Calculated properties

* Ca2MnPt3 (10-11) (space group R-3m, rhombohedral), outermost layer a half-occupied layer of Pt, subsurface Ca: DFT (r2SCAN) work function Φ 2.97 eV
* LaMgPdGe2 (101) (space group I-4m2, tetragonal), outermost layer La, subsurface Pd: DFT (r2SCAN) work function Φ 2.09 eV
* La6FeCoIn2 (space group I4mm), (101) surface, ending in Co over La3In and Fe: DFT (r2SCAN) work function Φ 3.43 eV
* Ba2AgSi3 (010) (space group Fddd, orthorhombic), outermost layer Ag (out of AgSi2), subsurface Si, 2 Si (out of AgSi2), 4 Ba, AgSi2, Si, Si, AgSi2 and 4 Ba: DFT (r2SCAN) work function Φ 3.90 eV
* LiSi2B (001) (space group P4_2/nmc, tetragonal), outermost layer Li, subsurface Si: DFT (r2SCAN) work function Φ 3.76 eV
* Ce4Tm11S22 (20-1) (space group C2/m, monoclinic), outermost layer 2 S (out of CeS3), subsurface Tm: DFT (r2SCAN) work function Φ 5.30 eV
* Ti4Cr3Mn5 (space group Amm2), (100) surface, ending in half a plane of Cr over Ti and CrMn2: DFT (r2SCAN) work function Φ 3.25 eV
* Zr2Pd2Au (100) (space group Cmcm, orthorhombic), outermost layer a half-occupied layer of Au, subsurface Zr: DFT (r2SCAN) work function Φ 4.50 eV
* Ba3YMnS6 (space group R-3c), (10-11) surface, ending in S over BaY: r2SCAN+rVV10 work function Φ 3.93 eV
* NbCrGe (space group P-62m), (11-21) surface, ending in 2 Ge over 2 Nb: DFT (r2SCAN) work function Φ 4.54 eV
* Sc3Cu4Si4 (001) (space group Immm, orthorhombic), outermost layer Sc, subsurface 2 Cu: DFT (r2SCAN) work function Φ 3.01 eV
* YNi6Si4 (0001) (space group P-6m2, hexagonal), outermost layer Ni3Si3, subsurface YNi3Si: DFT (r2SCAN) work function Φ 4.80 eV
* NbMo4 (100) (space group C2/m, monoclinic), outermost layer Mo, subsurface Mo, Mo and Mo: DFT (r2SCAN) work function Φ 3.98 eV
* CePd2As2 (103) (space group I4/mmm, tetragonal), outermost layer Pd, subsurface As: DFT (r2SCAN) work function Φ 3.91 eV
* cubic Laves phase SrRh2 (110), outermost layer Rh, subsurface SrRh: DFT (r2SCAN) work function Φ 3.68 eV
* MgPdSi (001) (space group P2_1/c, monoclinic), outermost layer a half-occupied layer of Pd, subsurface Pd: DFT (r2SCAN) work function Φ 4.24 eV
* Sc2RuIn (100) (space group P4/mmm, tetragonal), outermost layer RuIn, subsurface 2 Sc: DFT (r2SCAN) work function Φ 3.96 eV
* RuRh4Al5 (110) (space group P4/mmm, tetragonal), outermost layer RuRh4Al5, subsurface RuRh4Al5: DFT (r2SCAN) work function Φ 4.83 eV
* Ti3AlC4 (110) (space group Pm-3m, cubic), outermost layer a half-occupied layer of Ti2C2, subsurface TiAlC2: DFT (r2SCAN) work function Φ 4.47 eV
* FePt3O8 (0001) (space group P6_3mc, hexagonal), outermost layer 3 O, subsurface O: DFT (r2SCAN) work function Φ 7.72 eV
* Ta2AlC MAX phase (10-10), outermost layer 2 C, subsurface Ta2Al: DFT (r2SCAN) work function Φ 5.05 eV
* La3Cu4P4O2 (107) (space group I4/mmm, tetragonal), outermost layer Cu, subsurface O: DFT (r2SCAN) work function Φ 4.03 eV
* Cu3Al (111) (space group P4/mmm, tetragonal), outermost layer Cu3Al, subsurface Cu3Al: DFT (r2SCAN) work function Φ 4.86 eV
* YPd2O4 (211) (space group I4_1/a, tetragonal), outermost layer 2 O, subsurface YO: DFT (r2SCAN) work function Φ 5.32 eV